| formula | system | theory | remark | result |
|---|---|---|---|---|
| a free-standing (011) film of 8 cation layers cut from polar orthorhombic (Pca21) ZrO2 | polar axis c, with 1 × (F⁻ added on the positive face and H⁺ added on the negative face) per 38 Å² cell | one-shot HSE06 on r2SCAN+rVV10 orbitals and geometries | not checked against measurements; the bare film is only metastable | total-energy change per pair of compensating surface charges, relative to the bare film, with HF consumed (negative if favored) -3.056 eV |
| slab model of the orthorhombic Pca21 Hf0.5Zr0.5O2 (100) surface (free-standing, 6 cation layers) | polar axis c, Hf and Zr in alternate planes, with 4 H2O taken up on each face per 26 Å² cell | r2SCAN on r2SCAN+rVV10 geometries | the same calculation in r2SCAN+rVV10 missed its lab check; the bare film is only metastable | adsorption energy per H2O relative to the bare film (negative if favorable) -1.026 eV |
| slab model of the orthorhombic Pca21 HfO2 (011) surface (free-standing, 4 cation layers) | polar axis c, with 1 × (OH⁻ added on the positive face and H⁺ added on the negative face) per 37 Å² cell | HSE06 on r2SCAN+rVV10 geometries | not checked against measurements; the bare film is only metastable | total-energy change per pair of compensating surface charges, relative to the bare film, with H2O consumed (negative if favored) -3.210 eV |